First-principles data

Crystal & Space group & Case & Method & Result \\
\hline
MgZr2Ag & P4mm & - & r2SCAN & magnetic moment per atom 0.0 μB per atom \\
orthorhombic Zn₃MoN₄ (zinc molybdenum nitride) & Pmn2₁ & - & the study of doping limits (r2SCAN, against HSE06's band edges) & n-type doping limit (E_CBM − EF) 0.05 eV; p-type dopability limit above the valence band edge 0.99 eV \\
orthorhombic intermetallic Ag₂CdIn & Pmm2 & - & r2SCAN & formation energy from the elements 0.0 eV per atom \\
wurtzite-stannite Li₂CdGeS₄ & - & - & r2SCAN & hydrogenic donor binding energy 84.8 meV; hydrogenic donor radius 11.6 Å; effective static dielectric constant seen by a point charge 7.4 \\
monoclinic TlWCl₆ (thallium tungsten chloride) & Cm & - & r2SCAN & formation energy from the elements -1.1 eV per atom \\
Ti2MnFe3 & P63/mmc & (21-30) surface & r2SCAN & γ_surf 2.6 J/m² \\
Eu3HgO & Pm-3m & - & r2SCAN & magnetic moment per atom 4.5 μB per atom \\
Pb15FeS48 & Cm & - & r2SCAN+rVV10 & V/N 26 Å³ per atom \\